am-Al2O3 with a surface F concentration of 7.2 at./nm², F atom (bonded to 3 Al of the surface) of reacted HF (split into F (on Al) and H (on O)), adsorbed at a surface density of 0.90 × 10¹⁴ per cm² by r2SCAN ΔSCF on r2SCAN+rVV10 geometries (remark: its lab check passed, but had no case like this; one small patch, and a learned potential made the glass; the surface is metastable, as it has a lower form; other products may be lower) → F 1s core-level binding energy (CLBE, from the surface's pre-adsorption vacuum level, aligned to one measured peak) 693.29 eV
bare monoclinic HfO2(-111), F atom (bonded to S, and to Hf of the surface) of intact adsorbed SF6, coverage 0.76 per nm² by PBEsol ΔSCF on r2SCAN+rVV10 geometries (remark: its lab check passed, but had no case like this; less sure, as electrons probably drifted into a level that the hole pulls down) → F 1s core-level binding energy (CLBE, from the surface's pre-adsorption vacuum level, aligned to one measured peak) 693.97 eV
α-cristobalite SiO2(101) slab with single (Q3) silanols at a coverage of 4.9 nm⁻², F atom (bonded to Nb; accepting an H bond from O; one of 4 alike) of intact adsorbed NbF5, adsorbed at a surface density of 0.61 × 10¹⁴ per cm² by r2SCAN ΔSCF on r2SCAN+rVV10 geometries (remark: its lab check passed, but had no case like this) → F 1s core-level binding energy (CLBE, from the surface's pre-adsorption vacuum level, aligned to one measured peak) 691.48 eV